r²SCAN run on DyCoSi (space group Pnma) finished: compression modulus = 96 GPa
r²SCAN run on Hf₂ON₂ (space group P1) finished: compression modulus = 226 GPa
r²SCAN run on La₃Al₃Si (space group Imm2) finished: compression modulus = 56 GPa
r2SCAN+rVV10 run on 1T-TiS2 (space group P-3m1) finished: compression modulus = 42 GPa [lab value: bulk modulus = 45.9 GPa]
r2SCAN+rVV10 run on BaSrAu₂Sb₂ (space group P3̄m1) finished: compression modulus = 55 GPa
r2SCAN+U run on MnMoF₆ (space group P1̄) finished: compression modulus = 17 GPa
r²SCAN run on Y₃O₃Se (space group R3̄) finished: compression modulus = 106 GPa
r²SCAN run on Fe5Co2 (space group C2/m) finished: compression modulus = 192 GPa
r²SCAN run on Na₃P₃O₆N₃H₃·H₂O (space group C2) finished: compression modulus = 40 GPa
r²SCAN run on MnFeAl12 (space group Amm2) finished: compression modulus = 104 GPa
r²SCAN run on CaFeIrSi₂ (space group I4̄m2) finished: compression modulus = 123 GPa
r²SCAN run on MgTaPt₆ (space group P4/mmm) finished: compression modulus = 238 GPa
r²SCAN run on Sr₂PdSn (space group Amm2) finished: compression modulus = 35 GPa
r²SCAN run on YMgZnIn (space group F4̄3m) finished: compression modulus = 59 GPa
r²SCAN run on CaMgAg₅ (space group I4̄m2) finished: compression modulus = 72 GPa
r²SCAN run on Ca2LaZn2In2 (space group R-3m) finished: compression modulus = 36 GPa